Simulation summary

Crystal & Symmetry & Method & Compression modulus [GPa] \\
\hline
orthorhombic YFeAl₂ & No. 63 & DFT-r2SCAN & 86 \\
orthorhombic Zr₃InN & No. 63 & DFT-r2SCAN & 135 \\
Ti3InN & Cmcm & DFT-r2SCAN & 141 \\
tetragonal Ti₅Co₄In & No. 123 & DFT-r2SCAN & 137 \\
rhombohedral La₂Mg₃Al & No. 166 & DFT-r2SCAN & 44 \\
Pr3WO6(BO3) & P63 & DFT-r2SCAN & 130 \\
YNiAu & C2/m & DFT-r2SCAN & 111 \\
monoclinic PrP₂ & No. 14 & DFT-r2SCAN & 79 \\
Pt5GeSb & P4/mmm & DFT-r2SCAN & 203 \\
tetragonal Mg₈Pt & No. 139 & DFT-r2SCAN & 50 \\
tetragonal LaMg₄Rh₂ & No. 136 & DFT-r2SCAN & 69 \\
orthorhombic Y₃CSb & No. 63 & DFT-r2SCAN & 80 \\
orthorhombic C₅H₉NO₂ & No. 19 & r²SCAN+rVV10 & 20 \\
orthorhombic Y₃MgIr₂PdZn₂ & No. 38 & DFT-r2SCAN & 105 \\
NdPdBi & F-43m & r²SCAN+rVV10 & 86 \\
tetragonal Ag₂MgSiSe₄ & No. 121 & r²SCAN+rVV10 & 57 \\